Simulation summary

compound & method & B-L bond length (L bound through N) [angstrom] & intrinsic atomic orbital charge on the central B [e] & net Bader charge on the B center [e] \\
\hline
gaseous B(NMe2)2 & PBE0-D3(BJ) & 1.402 & 0.14 & 1.55 \\